Calculated properties

monoclinic TiVO4 in Pc by MACE-MPA-0 (machine-learned potential) => softest optical mode frequency at q = 0 (negative if unstable) 61.63 cm⁻¹